Simulation summary

EuBi2S4 [Pnma] / PBE+U / total magnetic moment per atom: 1.00 μB per atom
Na2CuSi2O6 [P21/c] / PBE+U+D3(BJ) / total magnetic moment per atom: 0.09 μB per atom
Na4Cr4PAs3 [Pmm2], uniaxially strained by +0.8% along [001] / GGA-PBE / total magnetic moment per atom: 0.75 μB per atom
Fe2GaP [P21] / GGA-PBEsol / total magnetic moment per atom: 0.50 μB per atom
MnBi2Te4 [R-3m] / vdW-DF2 / total magnetic moment per atom: 0.71 μB per atom
VNbSe4 [P-6m2], +1.6% biaxial strain in the (0001) plane / r2SCAN meta-GGA / total magnetic moment per atom: 0.16 μB per atom
L12 PtFe3 [Pm-3m] / rVV10 / total magnetic moment per atom: 2.11 μB per atom [measured: saturation moment per atom 2.24 μB (Cu3Au type, 0 K, ordered state)]
Mo4InSe8 [F-43m], +3% uniaxial strain along [110], other dimensions held / GGA-PBEsol (remark: doubtful: the cells may differ in a second way, such as a distortion that only some of them made, so their differences needn't come from the stated change) / total magnetic moment per atom: 0.07 μB per atom